formula & system & theory & remark & surface preparation energy (distortion to the adsorption geometry) [eV] & interaction energy of the deformed adsorbate and surface [eV] & adsorption energy contribution from nonlocal vdW correlation [eV] & ΔE$_{ZPE}$ on adsorption [eV] & highest harmonic vibrational frequency of the adsorbate [cm-1] \\
\hline
F/GaN(10$\bar{1}$0) (atomic adsorption, surface precovered with one NH$_2$ per top Ga and one H per top N) & at an adsorbate coverage of 1.01 per square nanometre & r²SCAN+rVV10 & at best metastable, as a reacted form is lower in r2SCAN+rVV10 & 1.67 & -4.14 & -0.08 & 0.04 & 247 \\